Simulation summary

r2SCAN+rVV10 predicts that the reaction HfCp(OMe)3 → Hf(C5H5)(OMe)2* + OMe* (HfCp(OMe)3 = (cyclopentadienyl)trimethoxohafnium) on clean (110) surface of molybdenum (1.12 nm² supercell) has a Bader partial charge on the reacting Mo atom in the transition-state structure of 0.01 e, a Bader partial charge on the reacting Hf atom in the transition-state structure of 1.98 e and a Bader partial charge on the reacting O atom in the transition-state structure of -1.21 e.

ωB97M-V//r2SCAN+rVV10 predicts that dicobalt hexacarbonyl tert-butylacetylene adsorbed on fluorinated monoclinic HfO2(-111), with 18.3 F per nm² (molecular adsorbate, areal density 0.76 nm⁻²) (remark: not checked against measurements; the surface is metastable, as it has a lower form; a bond of the surface opens) has an adsorption energy, defined as E(adsorbate/surface) − E(surface) − E(free adsorbate) of -1.01 eV.

PBE0-D3(BJ)//ωB97X-D3(BJ) gives the product complex of the gas-phase silylation Ru(EtCp)(dmpd) + SiH4 → Ru(EtCp)(SiH3) + Hdmpd (singlet; Hdmpd: 2,4-dimethyl-1,3-pentadiene, dmpd: 2,4-dimethylpentadienyl) (remark: not checked against measurements) a relative enthalpy at 298 K (vs. separated reactants) of -76.7 kJ/mol.

r2SCAN predicts that zinc- and zirconium-codoped wurtzite GaN, with 8.33% and 8.33% of cation sites occupied, respectively (fully relaxed, single Ga$_{40}$Zn$_{4}$Zr$_{4}$N$_{48}$ SQS) (remark: the same calculation in r2SCAN+rVV10 missed its lab check) has an optical dielectric constant normal to the c-axis of 5.74 and an ε$_{∞}$,∥ of 5.96.

PBE0-D3(BJ)/SMD//B3LYP-D4 gives the reaction GeH(SiH$_{3}$)$_{2}$-H + F⁻ (Ge-H cleavage, aqueous, SiGe cluster model) (direct reaction in 1 M etchant without forming an adduct, 3 extra explicit solvent waters) (remark: this method missed its lab check) a reactant-complex free energy at 25 °C, referenced to the free reactants of 36.2 kJ/mol, a G(TS) − ΣG(isolated reactants) at 25 °C for Ge–O formation and Ge–H scission with H transfer of 185.5 kJ/mol and a ΔG of the product complex vs. separated reactants (25 °C) of 68.6 kJ/mol.

HSE06 gives interstitial iron ($\mathrm{Fe_{i}}$) in gallium nitride (charge +3, spin 5/2, about C3v symmetry, nucleus: Ga with 4 N at 1.84 to 2.15 Å and 1 Fe at 2.43 Å, 2.43 Å from the atom with the most spin, mean of 3 alike) (remark: the isotropic part lacks core polarization) a ⁶⁹Ga isotropic hyperfine coupling of -20.3 MHz and a b(⁶⁹Ga) (axial hf term, A∥ = a + 2b) of -0.46 MHz.

ωB97M(2) with measured sublimation enthalpies and rev-vdW-DF2's formation energy of the solid predicts that the reaction TiI4(gas) + 4 SiH4(gas) ⟶ TiSi2(solid) + 2 SiI2(gas) + 8 H2(gas) (remark: the same calculation in ωB97M-V missed its lab check) has a reaction enthalpy at 298 K of 2.41 eV.

HSE06 ΔSCF on r2SCAN+rVV10 geometries predicts that a Cl atom (bonded to Si; Cl-Si 2.08 Å; one of 4 alike) of intact adsorbed Si2Cl6 on bare Si(100), with buckled dimers (p(2×2)) (coverage 0.85 per nm²) (remark: not checked against measurements; at best metastable, as a reacted form is lower) has a chemical shift ΔE$_{b}$ of the chlorine 2p3/2 binding energy relative to chlorine bonded to silicon in Si$_{2}$Cl$_{6}$ vapour of -2.20 eV.

PBE0-D3(BJ)//ωB97X-D3(BJ) gives the gas-phase dissociative electron attachment e⁻ + Sn(allyl)Me3 → Sn(allyl)Me2 + CH3⁻ (remark: not checked against measurements) a 0 K thermochemical threshold energy of 2.91 eV.

a collision-limit estimate on ωB97M-V//PBE0-D3(BJ) gives the gas-phase reaction SnCp2 → SnCp + Cp (remark: not checked against measurements) a log10 of an upper bound on the high-pressure rate constant in s⁻¹ at 200 °C of -9.1, a log10 of an upper bound on the high-pressure rate constant in s⁻¹ at 300 °C of -3.9 and a log10 of an upper bound on the high-pressure rate constant in s⁻¹ at 400 °C of -0.3.

scalar-relativistic PBE0 predicts that a neutral F atom interacting with a neutral Cl atom in vacuum (ΔE = E$_{pair}$ − ΣE_atom, lowest electronic state identified) (remark: not checked against measurements) has an interatomic potential at 0.35 Å of 1005.2 eV, an interatomic potential at 0.4 Å of 727.8 eV, an interatomic potential at 0.45 Å of 546.9 eV, an interatomic potential at 0.5 Å of 421.1 eV, an interatomic potential at 0.6 Å of 243.1 eV and an interatomic potential at 0.7 Å of 134.0 eV.

r2SCAN-D4/SMD//B3LYP-D4 predicts that the Si-N cleavage reaction in silicon nitride wet etching by aqueous H$_{2}$PO$_{4}$⁻ (model cluster Si(NH$_{2}$)$_{3}$-NH$_{2}$) (plus 3 explicit H2O, etchant conc. 1 M, proceeding associatively) (remark: this method missed its lab check; ωB97M-V's Si-N barriers are far below those from measured etch rates) has a Gibbs free energy of activation ΔG‡ at 25 °C for the greatest climb from the reactants or any previously reached minimum of 26.8 kJ/mol and a log10 of the pseudo-first-order Eyring rate constant per bond in s⁻¹ at 25 °C and 1 mol/L etchant of 8.1.

r2SCAN ΔSCF on HSE06 geometries gives an O atom (bonded to 1 H at 0.96 Å and 1 Si at 1.60 Å with an angle of 120°; 3.9 Å from the defect's centre; 3.4 Å into the amorphous SiO2 from the interface at the Si face (0001) of 4H-SiC) at interstitial H (charge -1; 4.7 Å into the amorphous SiO2 from the interface at the C face (000-1) of 4H-SiC) in a stack of SiO2 on the polar faces of 4H-SiC (remark: atoms' shifts narrowly missed their lab check; one small model of the interface) an O 1s CLS vs. the same atom with the defect absent of -0.58 eV.

r2SCAN predicts that an H atom (neighbours In at 1.78 Å (which has 4 O), In at 2.10 Å (5 O); nearest O at 2.51 and 2.77 Å) at an O vacancy holding two H (charge 0; as two H on metals; the missing O was bonded to 3 In and 1 Zn; nearest metals In at 2.1 Å, In at 2.2 Å, Zn at 2.3 Å, In at 3.1 Å and In at 3.2 Å) in In-Ga-Zn oxide (amorphous, 10:1:1 metal atomic ratio) (remark: such values missed their lab check, which had only other elements; a learned potential made the glass) has a ²H QCC (C_Q) of 0.061 MHz and an EFG asymmetry parameter η of 0.07.

a collision-limit estimate on ωB97M(2)//PBE0-D3(BJ) predicts that the gas-phase reaction AlCl2(OSiMe3) → AlCl2 + OSiMe3 (remark: not checked against measurements) has a log10 of an upper bound on the high-pressure rate constant in s⁻¹ at 200 °C of -42.1, a log10 of an upper bound on the high-pressure rate constant in s⁻¹ at 300 °C of -31.3 and a log10 of an upper bound on the high-pressure rate constant in s⁻¹ at 400 °C of -23.8.

HSE06 gives a germanium atom occupying a nitrogen lattice site (GeN) in β-silicon nitride [P6$_{3}$/m] (minimum-energy configuration at every charge state) (remark: not checked against measurements) a relaxation volume for q = +1, E$_{F}$ at the VBM of 16.5 Å^3, a relaxation volume (charge state +1, electron reservoir at the CBM) of 18.7 Å^3, a gradient of formation energy against tensile biaxial strain, (001) plane, charge +1, p-type limit (E$_{F}$ at VBM) of -703 meV/% and a formation energy strain slope, uniaxial tension ∥ [100], q = +1, E$_{F}$ − E$_{VBM}$ = 0 of -203 meV/%.